First-principles data

- the transition state of the gas-phase ligand exchange MoO2Cl2 + Al(N(CH3)2)3 → MoO2(N(CH3)2)Cl + Al(N(CH3)2)2Cl, singlet path, step 1 of 2: ωB97X-D3(BJ) molybdenum–chlorine distance for the bond that the reaction cleaves 2.33 angstrom, bond order (Mayer) of the Mo–Cl bond broken on going from reactants to products 0.93, aluminum–nitrogen distance for the bond that the reaction cleaves 1.89 angstrom, bond order (Mayer) of the Al–N bond broken on going from reactants to products 0.72, r(Mo–N) for the bond made in the reaction 2.27 angstrom, Mayer bond order of the new Mo–N bond made by the reaction 0.50
- pre-reaction complex of the gas-phase protolysis MoOCl4 + CH3OH → MoO(CH3O)Cl3 + HCl, calculated as a singlet: ωB97X-D3(BJ) molybdenum–chlorine distance for the bond that the reaction cleaves 2.31 angstrom, bond order (Mayer) of the Mo–Cl bond broken on going from reactants to products 1.03, hydrogen–oxygen distance for the bond that the reaction cleaves 0.97 angstrom, bond order (Mayer) of the H–O bond broken on going from reactants to products 0.94, r(Mo–O) for the bond made in the reaction 2.41 angstrom, Mayer bond order of the new Mo–O bond made by the reaction 0.25
- gas-phase ligand-exchange intermediate (reactants MoOCl3 + AlH(CH3)2, products MoH(O)Cl2 + Al(CH3)2Cl), doublet, with both the old and the new bonds: ωB97X-D3(BJ) molybdenum–chlorine distance for the bond that the reaction cleaves 2.44 angstrom, bond order (Mayer) of the Mo–Cl bond broken on going from reactants to products 0.64, aluminum–hydrogen distance for the bond that the reaction cleaves 1.76 angstrom, bond order (Mayer) of the Al–H bond broken on going from reactants to products 0.34, r(Mo–H) for the bond made in the reaction 1.79 angstrom, Mayer bond order of the new Mo–H bond made by the reaction 0.59
- gas-phase formation of MoO2BrCl and HBr from MoO2Br2 and HCl by protonolysis: ωB97X-D3(BJ) Mo–Cl internuclear separation for the new bond in the first-listed product 2.24 angstrom, Mo–Cl Mayer bond order in the first product (new bond) 1.00, Hirshfeld charge of Mo in the first product 0.86 e, H-Br bond length in the second product (bond formed by the reaction) 1.42 angstrom, Mayer bond index for the H-Br bond formed in the second product 0.99
- the gas-phase reaction MoOCl4 + HOSiH2OSiH2OH → MoO(OSiH2OSiH2OH)Cl3 + HCl, second reactant: a molecular model of a pair of neighbouring silanols; surface modeled: silica: ωB97X-D3(BJ) length of the reacting Mo–Cl bond in the first reactant 2.27 angstrom, Mayer bond order of the first reactant's reacting molybdenum–chlorine bond 1.09, q_Hirshfeld(Mo) in the first reactant 0.82 e, H-O distance (shorter reacting bond in the second reactant) 0.96 Å, H-O Mayer bond order (shorter reacting bond in the second reactant) 0.94, H-O distance (longer reacting bond in the second reactant) 0.97 Å
- intermediate of the gas-phase ligand exchange MoCl4 + Al(N(CH3)2)3 → Mo(N(CH3)2)Cl3 + Al(N(CH3)2)2Cl, 2S + 1 = 3, old and new bonds coexisting: ωB97X-D3(BJ) molybdenum–chlorine distance for the bond that the reaction cleaves 2.61 angstrom, bond order (Mayer) of the Mo–Cl bond broken on going from reactants to products 0.49, aluminum–nitrogen distance for the bond that the reaction cleaves 1.89 angstrom, bond order (Mayer) of the Al–N bond broken on going from reactants to products 0.65, r(Mo–N) for the bond made in the reaction 2.20 angstrom, Mayer bond order of the new Mo–N bond made by the reaction 0.55
- the gas-phase ligand exchange MoO2F2 + SiH2Cl2 → MoO2ClF + SiH2ClF: ωB97X-D3(BJ) Mo–Cl internuclear separation for the new bond in the first-listed product 2.24 angstrom, Mo–Cl Mayer bond order in the first product (new bond) 0.99, Hirshfeld charge of Mo in the first product 0.99 e, Si-F bond length in the second product (bond formed by the reaction) 1.59 angstrom, Mayer bond index for the Si-F bond formed in the second product 1.11, partial atomic charge of silicon in the second product (Hirshfeld method) 0.44 e
- gaseous MoCl(NCMe)⁻, quintet, anion of: (acetonitrile)chloromolybdenum: ωB97X-D3(BJ) Mo-Cl internuclear distance 2.446 angstrom, Mo-N internuclear distance 1.986 angstrom, θ(Cl–Mo–N) 179 °
- the transition state of the gas-phase abstraction MoCl4 + CH3 → MoCl3 + CH3Cl, quartet path: ωB97X-D3(BJ) r_Mo–Cl (breaking bond) 2.32 angstrom, Mo–Cl Mayer BO (bond being broken) 0.85, length of the forming C–Cl bond 2.23 angstrom, Mayer bond index for the forming C-Cl bond 0.38
- gas-phase formation of MoCl3I and HCl from MoCl4 and HI by protonolysis: ωB97X-D3(BJ) length of the reacting Mo–Cl bond in the first reactant 2.22 angstrom, Mayer bond order of the first reactant's reacting molybdenum–chlorine bond 1.12, q_Hirshfeld(Mo) in the first reactant 0.61 e, H–I bond length (reacting bond, second reactant) 1.61 angstrom, Mayer bond index for the H-I bond that reacts in the second reactant 0.99
- gas-phase protolysis Mo(CH2CHCH2)Cp(CO)2 + HCl → Mo(CH2CHCH2)Cl(CO)2 + CpH: ωB97X-D3(BJ) Mo–Cl internuclear separation for the new bond in the first-listed product 2.30 angstrom, Mo–Cl Mayer bond order in the first product (new bond) 0.95, Hirshfeld charge of Mo in the first product 0.48 e, H-C bond length in the second product (bond formed by the reaction) 1.11 angstrom, Mayer bond index for the H-C bond formed in the second product 0.92
- gas-phase ligand exchange between MoCl4 and AlI3 to form MoCl3I and AlClI2: ωB97X-D3(BJ) length of the reacting Mo–Cl bond in the first reactant 2.22 angstrom, Mayer bond order of the first reactant's reacting molybdenum–chlorine bond 1.12, q_Hirshfeld(Mo) in the first reactant 0.61 e, Al–I bond length (reacting bond, second reactant) 2.43 angstrom, Mayer bond index for the Al-I bond that reacts in the second reactant 1.29, q_Hirshfeld(Al) in reactant 2 0.35 e